## single Sc antisite atom on the Si sublattice, 5.4 Å beneath the Sc-terminated (010) surface of ScSi, in the c < a < b setting
rev-vdW-DF2 results
remark: run without spin, though it may be magnetic
vertical position of Sc above the clean surface's outermost atoms: -5.11 Å
off-site relaxation distance of scandium: 0.28 Å
minimum Sc–Si interatomic distance: 2.62 Å
r(Sc–Sc) to the nearest neighbouring Sc atom: 2.80 Å
Bader charge on Sc: 0.33 e
maximum host-atom displacement Δr_max: 0.31 Å